First-principles data

With LAK, we obtain for SrCaAuAsO6 (Cm) (remark: doubtful: it includes the strain energy of another functional's geometry) a mixing enthalpy with respect to C2/m Sr$_2$AuAsO$_6$ and C2/m Ca$_2$AuAsO$_6$ of 10.12 meV atom⁻¹.